## wurtzite GaN with Sc on 41.7% of the cation sites, with the dopants filling whole columns along c, stress-free, Ga28Sc20N48 cell
r²SCAN+rVV10 results
mean Born effective charge of Ga (perpendicular to c): 2.74 e
mean Born effective charge of Ga (along c): 2.76 e
mean Born effective charge of Sc (perpendicular to c): 3.07 e
mean Born effective charge of Sc (along c): 3.29 e
mean Born effective charge of N (perpendicular to c): -2.88 e
mean Born effective charge of N (along c): -2.98 e

## Ga-doped monoclinic Hf0.5Zr0.5O2 (P21/c) with Ga on 12.5% of cation sites and charge-compensating vacancies on 3.12% of O sites, lattice-matched to the polar phase's (001) plane under -2% biaxial strain, own minimum-energy orientation, cation disorder from a single Hf14Zr14Ga4O62 SQS
r²SCAN+rVV10 results
mean Born effective charge of Ga: 3.49 e
mean Born effective charge of Hf: 5.11 e
mean Born effective charge of Zr: 5.17 e
mean Born effective charge of O: -2.55 e